r²SCAN predicts that an O atom (bonded to 2 In and 2 Zn; 3.68 Å from the defect) at an O vacancy holding one H (charge +1; as H on metal; the missing O was bonded to 1 In, 1 Ga and 1 Zn; nearest metals Ga at 1.5 Å, Zn at 2.4 Å, In at 3.3 Å, Zn at 3.4 Å and Zn at 3.4 Å) in low-density a-InGaZnO4 model with ρ = 5.24 g·cm⁻³ (remark: such values missed their lab check; a learned potential made the glass) has a C_Q (e²qQ/h) of ¹⁷O of 2.51 MHz and an asymmetry η_Q of the quadrupole coupling tensor of 0.37.